Calculations on chromium gallium carbide MAX phase ((0001) biaxial strain, ε = -1%) with DFT-r2SCAN yield a mean density of states in a window of roughly ±0.2 eV centred on EF of 0.682 states/eV per atom, a strain energy of 2.458 meV atom⁻¹ and a mean in-plane stress σ∥ (positive = tensile) of -3.770 GPa.
Calculations on TaMoAuAl5 intermetallic (space group #25) with DFT-PBEsol yield a V/N of 15.4 Å3/atom.
With DFT-HSE06, we obtain for Mg2HgSSe2 (space group #36) a CBM effective mass of 0.21 m_e.
With DFT-PBEsol, we obtain for Pt3Fe3Cu2 intermetallic (space group #65) a V/N of 13.0 Å3/atom.
Calculations on WRu2Ni3Al4 intermetallic (space group #99) with SevenNet-0 (machine-learned potential) yield a Voigt–Reuss–Hill shear modulus of 48.19 GPa, a VRH Young's modulus of 134.2 GPa, an elastic stiffness c11 of 228.8 GPa, an elastic stiffness c12 of 187.2 GPa, an elastic stiffness c13 of 192.8 GPa and an elastic stiffness c33 of 276.6 GPa.
With vdW-DF3-opt1, we obtain for Hg4AgCuAl2 (space group R-3m) (remark: doubtful: it includes the strain energy of another functional's geometry) a formation energy from the elements of 0.16 eV per atom.
With DFT-HSE06, we obtain for the hafnium zirconium nitride HfZr2N2 (space group #71) a θD^el of 504.5 K.
With DFT-r2SCAN, we obtain for the lithium lutetium iron oxide LiLu2FeO6 (space group #148) (uud spin arrangement) a largest local magnetic moment (spin contribution) of 2.375 Bohr magnetons and a relative energy ΔE (FM start = 0) of -7.497 meV per Fe atom.